Q: What does r2SCAN give for tetragonal Ag$_{2}$ZrSn (P4/mmm)?
A: The elastic stiffness constant C$_{11}$ is 144 GPa, the elastic stiffness constant C$_{12}$ is 117 GPa, the elastic stiffness constant C$_{13}$ is 72.4 GPa, the elastic stiffness constant C$_{33}$ is 122 GPa, the elastic stiffness constant C$_{44}$ is 43.2 GPa and the elastic stiffness constant C$_{66}$ is 88.7 GPa.

Task: estimate the r2SCAN result for CaAl3AmO7 (P21).
Answer: avg. Bader charge (Ca) 1.65 e, avg. Bader charge (Al) 2.55 e, avg. Bader charge (Am) 2.17 e and avg. Bader charge (O) -1.64 e